Calculations on tetragonal HfGeO4 (I4_1/a) with HSE yield a calculated widest gap near the Fermi level of 5.939 eV and a calculated gap between filled and empty levels of 5.939 eV.